Q: What does r²SCAN+D3(BJ) give for a Ta dopant on a Zr site (Ta(Zr)) (next to 4 S and 2 Se) in ZrSSe [#6] (1 out of 8)?
A: The cell length a is 6.391 Å, the unit cell dimension b is 3.693 Å, the c is 12.05 Å, the mean distance between the dopant and its 6 nearest neighbours is 2.533 Å and the relative change in volume per atom is -2.047 %.

Q: What does DFT (PBEsol) give for an I dopant on a Se site (I(Se)) (site 5 of 5) in Hg6SSe5 [#1] (1 out of 10)?
A: The substitution energy E_sub is 0.0 eV.

Task: estimate the r²SCAN+rVV10 result for a neutral Li interstitial (Li(i)) in Ba3Hf2MnO9 [#164] (calculated in a cell of 30 atoms).
Answer: total magnetic moment per cell 7 μ_B and largest atomic spin magnetic moment 3.397 μ_B

Task: estimate the r2SCAN meta-GGA result for a neutral Ta-on-Nb antisite defect (Ta(Nb)) in Ta2NbSb [#131] (32-atom supercell, elemental reference states).
Answer: defect formation energy 0.3 eV

Task: estimate the DFT (PBEsol) result for an As dopant on a Si site (As(Si)) (site 3 of 3) in PtPdSi [#6] (1 out of 12).
Answer: D(E) averaged from about 0.4 eV below to about 0.4 eV above EF 0.179 states/eV per atom

Task: estimate the r²SCAN+D3(BJ) result for TaVPt2 [#12].
Answer: calculated bandgap 0.0 eV

Q: What does PBE0 give for Cd4Zn4S5Te3 [#156]?
A: The calculated widest band gap in the vicinity of the Fermi level is 1.275 eV and the calculated E_LUMO − E_HOMO is 1.275 eV.

Q: What does HSE06 hybrid DFT give for a freestanding sheet of PtTa2S4Se2?
A: The WF is 5.4 eV.

Q: What does PBEsol+DMFT give for a P dopant on a N site (P(N)) in H4MnAs3NS6 [#146] (1 out of 4)?
A: The highest long-lived on-site d-electron moment in the paramagnetic (PM) phase is 4.798 μ_B and the largest instantaneous d-shell magnetic moment is 4.819 μ_B.

Q: What does r²SCAN+D3(BJ)+SOC give for a Br dopant on a S site (Br(S)) (site 3 of 6) in Sn2S3Te [#156] (1 out of 18)?
A: The D(E) averaged from about 0.4 eV below to about 0.4 eV above EF is 0.278 states/eV per atom.

Task: estimate the r2SCAN meta-GGA result for KMnF3(001) surface [#11] (8.8 Å thick film) (remark: not the ground state).
Answer: electron affinity χ 2.1 eV

Q: What does r²SCAN+D3(BJ) give for Al4TeSeS2 [Cm]?
A: The cell volume per atom is 25 Å3/atom.

Q: What does HSE06 hybrid DFT give for Ti3MoNi2 [#123]?
A: The calculated bandgap is 0.0 eV.

Q: What does HSE06 hybrid DFT give for the (100) surface of Sc5SnTe5 [C2/m] (18.4 Å film)?
A: The calculated bandgap is 0.0 eV.

Q: What does MS-PBEl give for an Ag dopant on a Pd site (Ag(Pd)) in Ca2PdCuP2 [#187] (1 out of 4) (remark: doubtful)?
A: The D(E) averaged from about 0.4 eV below to about 0.4 eV above EF is 0.181 states/eV per atom.

Task: estimate the HSE06 hybrid DFT result for Ir substituting for Nb in Sr2AlNbO6 [Fm-3m] (1 in 4) (remark: doubtful: it includes the strain energy of another functional's geometry).
Answer: substitution energy E_sub 8.9 eV